DFT results

[GLLB-SC] monoclinic Zr3Ge3N8 [C2]: effective mass of electrons = 0.63 m_0